When La2InTe (001) (space group P4/mmm, no. 123) is calculated with r2SCAN+rVV10, the electron work function is 4.4 eV.